When substitutional As at the Ti site 3.1 Å below the Si/Ti-terminated TiSi(210) surface (setting with a > c > b, off-site relaxation of As) is calculated with r²SCAN+rVV10 on rescaled rev-vdW-DF2 geometries (remark: the same calculation in rev-vdW-DF2 missed its lab check on pure metals), the substitution energy (As taken from gaseous AsH3 minus 3/2 H2, Ti returned to solid Ti) is 3.00 eV and the segregation energy (from the like site 5.1 Å deep, negative if this site is favored) is -0.66 eV. When substitutional Zn on the Ta site in amorphous TaB₂ (mean value over the sites sampled) is calculated with PBEsol on r²SCAN geometries (remark: not checked against measurements; a learned potential made the glass), the substitution energy (against bulk Zn and bulk Ta) is 2.44 eV. We ran RPBE on rescaled rev-vdW-DF2 geometries on a single I impurity on a subsurface Ni site 1.7 Å deep in ferromagnetic Ni(100) (remark: the same calculation in rev-vdW-DF2 missed its lab check on pure metals; a host atom moved far off its site; metastable, as the impurity lies over 1 eV lower away from the site) and found that its substitution energy (I taken from gaseous HI minus ½ H2, Ni returned to ferromagnetic solid Ni) is 2.76 eV and its segregation energy (from the like site 5.2 Å deep, negative if this site is favored) is 0.09 eV. We ran r²SCAN+rVV10 on rescaled rev-vdW-DF2 geometries on Ta in place of one Si atom 5.6 Å below the Si-terminated ZrSi2(021) surface (axes c < a < b, Ta relaxes off the site) (remark: the same calculation in rev-vdW-DF2 missed its lab check on pure metals) and found that its substitution energy (Ta taken from solid Ta, Si returned to solid Si) is 1.91 eV. We ran RPBE on rescaled rev-vdW-DF2 geometries on a single antimony solute atom on a substitutional site 3.0 Å below the (100) surface of molybdenum (remark: the same calculation in rev-vdW-DF2 missed its lab check on pure metals) and found that its substitution energy (Sb taken from gaseous SbH3 minus 3/2 H2, Mo returned to solid Mo) is -0.27 eV and its segregation energy (from the like site 4.6 Å deep, negative if this site is favored) is -0.47 eV. When Pt substituting for one Al atom at a depth of 5.7 Å in Al-terminated NiAl(100) is calculated with r²SCAN+rVV10 on rescaled rev-vdW-DF2 geometries (remark: the same calculation in rev-vdW-DF2 missed its lab check on pure metals; the clean slab may be magnetic), the substitution energy (Pt taken from solid Pt, Al returned to solid Al) is 0.84 eV. When one scandium atom incorporated at the silicon lattice site 5.4 Å below the ScSi (010) surface terminated by scandium (in the c < a < b setting) is calculated with BEEF-vdW on rescaled rev-vdW-DF2 geometries (remark: the same calculation in rev-vdW-DF2 missed its lab check on pure metals; run without spin, though it may be magnetic), the substitution energy (Sc taken from solid Sc, Si returned to solid Si) is 3.12 eV. We ran BEEF-vdW on rescaled rev-vdW-DF2 geometries on In in place of one Co atom 3.8 Å below the Co/Si-terminated CoSi2(110) surface (remark: the same calculation in rev-vdW-DF2 missed its lab check on pure metals) and found that its substitution energy (In taken from gaseous InH3 minus 3/2 H2, Co returned to ferromagnetic solid Co) is 1.88 eV. We ran BEEF-vdW on rescaled rev-vdW-DF2 geometries on Nb substituting for one Si atom at a depth of 5.1 Å in Si-terminated PtSi(011) (axes chosen so that b < a < c) (remark: the same calculation in rev-vdW-DF2 missed its lab check on pure metals) and found that its substitution energy (Nb taken from solid Nb, Si returned to solid Si) is 1.87 eV. We ran BEEF-vdW on rescaled rev-vdW-DF2 geometries on a single scandium solute atom on a substitutional site 4.5 Å below the (111) surface of palladium (remark: the same calculation in rev-vdW-DF2 missed its lab check on pure metals) and found that its substitution energy (Sc taken from solid Sc, Pd returned to solid Pd) is -3.76 eV. We ran RPBE on r²SCAN geometries on substitutional La on the Ta site in amorphous Ru₃₇Ta₃₇N₂₆ (mean value over the sites sampled) (remark: not checked against measurements; a learned potential made the glass; only 2 sites gave a value) and found that its substitution energy (against bulk La and bulk Ta) is 0.93 eV. We ran rev-vdW-DF2 on one zirconium atom incorporated substitutionally on the silicon sublattice of tetragonal MoSi₂ at 2.3 Å below the Mo/Si-terminated (110) surface (Zr does not stay on-site when relaxed) (remark: this method missed its lab check on pure metals; a host atom moved far off its site) and found that its substitution energy (Zr taken from solid Zr, Si returned to solid Si) is 1.35 eV and its segregation energy (from the like site 4.5 Å deep, negative if this site is favored) is -0.46 eV. When Cu-for-N substitution at one site 4.3 Å below the TiN(100) surface is calculated with RPBE on rescaled rev-vdW-DF2 geometries (remark: the same calculation in rev-vdW-DF2 missed its lab check on pure metals; run without spin, though it may be magnetic), the substitution energy (Cu taken from solid Cu, N returned to gaseous NH3 minus 3/2 H2) is 4.84 eV. We ran RPBE on rescaled rev-vdW-DF2 geometries on Pd in place of one Ta atom 0.9 Å below the N-terminated ε-TaN(10-11) surface (remark: the same calculation in rev-vdW-DF2 missed its lab check on pure metals; a host atom moved far off its site) and found that its substitution energy (Pd taken from solid Pd, Ta returned to solid Ta) is 1.75 eV and its segregation energy (from the like site 3.3 Å deep, negative if this site is favored) is -1.70 eV. We ran RPBE on r²SCAN geometries on Ag on Ti's site in amorphous TiB2 (mean over sites) (remark: not checked against measurements; a learned potential made the glass) and found that its substitution energy (against bulk Ag and bulk Ti) is 3.36 eV. When La on Ru's site in amorphous Ru50Ti50 (mean over sites) is calculated with PBEsol on r²SCAN geometries (remark: not checked against measurements; a learned potential made the glass), the substitution energy (against bulk La and bulk Ru) is 2.06 eV.